Computed values

Task: estimate the SCAN result for the (010) surface of AcLaS4 in Cm (7.7 Å film).
Answer: CBM depth below vacuum 2.71 eV